Calculated properties

| Compound | Theory | Remark | Result | experimental value |
|---|---|---|---|---|
| orthorhombic Ta₃I₇(001)/rhombohedral BaTiF₆(10-10) stack | r²SCAN+rVV10 with HSE06 band edges | - | VBM of Ta₃I₇ relative to BaTiF₆ 4.86 eV; CBM of Ta₃I₇ relative to BaTiF₆ -0.53 eV | - |
| monoclinic BiO₂(100)/monoclinic Y₂MoO₆(100) stack | r²SCAN+rVV10 with HSE06 band edges | - | VBM of BiO₂ relative to Y₂MoO₆ -0.45 eV; CBM of BiO₂ relative to Y₂MoO₆ -1.47 eV | - |
| Fe3Si on AlGaN2(0001) | r²SCAN with HSE06 band edges | this method failed its lab check | n-SBH 1.64 eV; p-SBH 2.54 eV | - |
| Pnma GdGaO3(100) on I-42d CuAlS2(110) | r²SCAN+rVV10 with HSE06 band edges | 4f levels left out | VBM of GdGaO₃ relative to CuAlS₂ -2.86 eV; CBM of GdGaO₃ relative to CuAlS₂ -0.17 eV | - |
| CoSn2 on c-BN(110) | r²SCAN with HSE06 band edges | this method failed its lab check | n-SBH 2.22 eV; p-SBH 3.57 eV | - |
| Si₀.₉La₀.₁O₁.₁₉N₀.₅₁ deposited on 4H-SiC | dielectric-dependent PBE0 | a learned potential made the glass | theoretical insulator band gap 6.536 eV | - |
| amorphous Ga2O3 on GaN | r²SCAN with hybrid band edges | a learned potential made the glass; this method failed a lab check: barrier for electrons | conduction-band offset ΔE_c (Ga₂O₃ relative to GaN) 0.447 eV | the interface of GaN with Ga2O3: conduction band offset = 0.3 eV (Ga2O3's edge is the higher, electron-beam evaporated Ga2O3, XPS) |
| cubic Bi₄Ge₃O₁₂(110)/cubic CdSe(110) stack | r²SCAN+rVV10 with HSE06 band edges | - | VBM of Bi₄Ge₃O₁₂ relative to CdSe -1.45 eV | - |